DFT results

When SiCl₄/hydroxylated m-HfO₂(1̄11), OH density 2.3 nm⁻² terminal and 2.3 nm⁻² bridging (coverage 0.76 per nm², reacted: split into SiCl3 (on Hf and O) and Cl (on Hf), 1 Si-Cl bond opened) is calculated with ωB97M-V//r²SCAN+rVV10 (remark: not checked against measurements; other products may be lower), the reactive chemisorption energy, gas-phase reference (negative = exothermic) is -2.77 eV. We ran ωB97M-V/SMD//B3LYP-D4 with no outer waters on F⁻ coordination to aqueous [ScF₃(H₂O)₃] forming [ScF₄(H₂O)₂]⁻ with loss of H₂O (remark: this method missed its lab check; the method's mean absolute error on like measurements is 8.1 log units) and found that its log K for binding at 25 °C is 14.7 and its ΔG°_rxn(25 °C) is -84.1 kJ mol⁻¹. When a surface Zn atom (bonded to 3 O, and to O of the adsorbate; 1.6 Å below the adsorbate-free surface's top heavy atom) beside intact adsorbed MeOH on bare amorphous InGaZnO4 (coverage 0.86 per nm²) is calculated with r²SCAN ΔSCF on r²SCAN+rVV10 geometries (remark: its lab check passed, but had no case like this; one small patch, and a learned potential made the glass), the zinc 2p3/2 core-electron binding energy shift (ΔCEBE) from the same level in the substrate is 0.33 eV, the Zn 2p3/2 BE shift from the substrate line (initial-state part only) is 0.09 eV and the relaxation contribution to the Zn 2p3/2 chemical shift with respect to the substrate peak is 0.24 eV. We ran r²SCAN-D4/SMD//B3LYP-D4 with no outer waters and a literature proton hydration energy on the ionization of [Ni(C₂H₃N₃)(H₂O)₅]²⁺ in water to H⁺ and the conjugate base [Ni(C₂H₂N₃)(H₂O)₅]⁺ (ligand, in any protonation state: 1,2,4-triazole) (remark: the same calculation in ωB97M-V/SMD missed its lab check; the method's mean absolute error on like measurements is 4.0 log units) and found that its pKa value at 25 °C is 5.3. When the aqueous reaction H2O2 + In(OH)2(OGa(OH)2(H2O))(H2O) → In(OH)2(OOH)(H2O) + Ga(OH)3(H2O) (undissociated molecules at 1 mol/L in pure water, no explicit solvent) is calculated with r²SCAN-D4/SMD//B3LYP-D4 (remark: checked against only a few measurements), the ΔrG(25 °C) is 47.9 kJ mol⁻¹. When an isolated V⁰–Cd⁰ atom pair (lowest state found, head-on (180° c.m. scattering), c.m. energies) is calculated with scalar-relativistic Hartree-Fock (remark: not checked against measurements), the distance of closest approach at 1000 eV is 0.605 Å and the distance of closest approach at 3000 eV is 0.4201 Å. We ran optB88-vdW//rev-vdW-DF2 on CH₃NCH on the Si-terminated (101̄2) surface of TaSi₂ (remark: the same calculation in rev-vdW-DF2 missed its lab check) and found that its formation energy relative to CH₄(g), NH₃(g) and H₂(g) is 1.55 eV. When Sb incorporated on the B sublattice in cubic BP (charge-neutral) is calculated with DFT-r2SCAN (remark: rough, as its electronic state depends on the k-points), the nearest-neighbor Sb–P distance is 2.40 Å, the bond-stretching force constant k between Sb and its nearest P neighbor is 14.0 eV/Å², the Sb–P distance (2nd to 4th nearest P atoms) is 2.40 Å and the Sb–P stretching force constant for the 2nd to 4th nearest P atoms is 11.7 eV/Å².